Mo$_2$CuZnO$_8$ (#2), at a pressure of 16 GPa / hybrid DFT (HSE06) / largest spin moment on one atom: 0.735 μB